DFT results

* TiO2-II in Pbcn, electrons: HSE06+SOC thermopower at 900 K for a doping level of 1e+18 cm⁻³ -899 μV/K, thermopower at 900 K for a doping level of 1e+19 cm⁻³ -701 μV/K, thermopower at 900 K for a doping level of 1e+20 cm⁻³ -503 μV/K, thermopower at 900 K for a doping level of 1e+21 cm⁻³ -306 μV/K